Q: What does r²SCAN give for Sr₂La₂MgRuO₈ in P1̄?
A: The elastic constant (C24) is -16.8 GPa, the elastic constant (C25) is 7.0 GPa, the elastic constant (C26) is 3.2 GPa, the elastic constant (C34) is -9.8 GPa, the elastic constant (C35) is -4.3 GPa and the elastic constant (C36) is -6.7 GPa.

Task: estimate the r2SCAN+U result for barium neptunium plutonium oxide (Ba₂NpPuO₆) in C2/m.
Answer: calculated least direct gap 1.48 eV and calculated band gap with spin-orbit coupling 1.50 eV

Task: estimate the r2SCAN+U result for Sr4CrTaO8 in Cmmm.
Answer: shear modulus 81.0 GPa, Young's modulus 203 GPa, Poisson ratio 0.25, density 6.07 g/cm³, hydrostatic bulk modulus 137 GPa and universal anisotropy index 0.15

Q: What does r²SCAN give for calcium protactinium vanadium oxide (CaPaV₂O₈) in I4̄m2?
A: The mean Bader basin volume (Ca) is 11.2 Å³, the mean Bader basin volume (Pa) is 15.3 Å³, the mean Bader basin volume (V) is 7.8 Å³ and the mean Bader basin volume (O) is 15.0 Å³.

Q: What does r²SCAN give for intermetallic TaCo₄Al₃ in I4/mmm?
A: The quadrupole coupling size (Co) is 18.2 MHz and the highest NQR line (Co) is 3.86 MHz.

Q: What does r²SCAN give for tantalum gold carbide (Ta₂AuC) in R3̄m?
A: The resistivity times mean free path along worst axis is 17.6 ×10⁻¹⁶ Ω m².

Q: What does r²SCAN give for LaRh5SnP2 in P4/mmm?
A: The volume is 18.4 Å³ per atom.

Q: What does r²SCAN give for uranium copper germanide (UCu₂Ge₂) in I4/mmm?
A: The quadrupole coupling size (Ge) is 41.7 MHz and the highest NQR line (Ge) is 6.94 MHz.

Q: What does r²SCAN give for strontium ruthenium silver phosphide (SrRuAgP) in P4/nmm?
A: The reflectance (450 nm) is 37 %, the reflectance (550 nm) is 42 %, the reflectance (633 nm) is 52 % and the reflectance (650 nm) is 52 %.

Task: estimate the r2SCAN+U result for Ni₃Fe(PO₄)₄ in Pm.
Answer: plasma frequency 0.63 eV, rms Fermi velocity 1.21 ×10⁵ m/s, resistivity times mean free path 176 ×10⁻¹⁶ Ω m², lowest plasma frequency 0.34 eV, highest plasma frequency 0.88 eV and resistivity times mean free path along best axis 103 ×10⁻¹⁶ Ω m²

Q: What does r²SCAN give for intermetallic Y₂RuCu in P4/mmm?
A: The interband ε2 (3 eV) is 7.0 and the interband ε2 (5 eV) is 9.6.

Q: What does r2SCAN+rVV10 give for yttrium bismuth selenide (Y₆Bi₅Se) in C2/m?
A: The calculated band gap is 0.00 eV.

Task: estimate the r2SCAN+U result for magnesium vanadium oxide (MgV₃O₇) in Pnma.
Answer: mean Bader charge (Mg) 1.79 e, mean Bader charge (V) 2.12 e and mean Bader charge (O) -1.16 e

Task: estimate the r²SCAN result for intermetallic Ti₃Mn₂ in P4/mmm.
Answer: absorption of a small sphere in water (400 to 700 nm) 12 μm²/μm³ and absorption of a small sphere in water (700 to 1350 nm) 6.1 μm²/μm³

Q: What does r²SCAN give for Ta2WSi6 in C222?
A: The field gradient Vzz (Ta) is -9.05 ×10²¹ V/m², the field gradient's asymmetry (Ta) is 0.30, the quadrupole coupling size (Ta) is 694 MHz, the highest NQR line (Ta) is 147 MHz, the field gradient Vzz (W) is 7.27 ×10²¹ V/m² and the field gradient's asymmetry (W) is 0.86.

Q: What does r2SCAN+rVV10 give for ordered CsBr₀.₂Cl₀.₈ in I4/m?
A: The nearest neighbours (Cs–Cl) is 3.44 Å and the nearest neighbours (Cs–Br) is 3.50 Å.